Calculated properties

Calculations on a C atom (in C16H41N4Nb; bonded to N and 3 C) of reacted Nb(NtBu)(NEt2)3 (turned into C16H41N4Nb (with H2 from the slab, on O)) on α-cristobalite SiO₂(101) slab with single (Q3) silanols at a coverage of 4.9 nm⁻² (coverage 0.61 per nm²) with r²SCAN ΔSCF on r²SCAN+rVV10 geometries (remark: not checked against measurements; other products may be lower) yield a core-level C 1s binding-energy shift (relative to C bonded to N and 3 C in gaseous Nb(NtBu)(NEt2)3) of 0.78 eV, an initial-state part of the C 1s shift (relative to C bonded to N and 3 C in gaseous Nb(NtBu)(NEt2)3) of 1.31 eV and a final-state (screening) part of the C 1s shift (relative to C bonded to N and 3 C in gaseous Nb(NtBu)(NEt2)3) of -0.53 eV.